Within PBEsol on HSE06 bands+SOC, NbRhPb (F-43m) is found to have a mean mobility of electrons over crystal directions at 300 K of 482.8 cm²/(V s).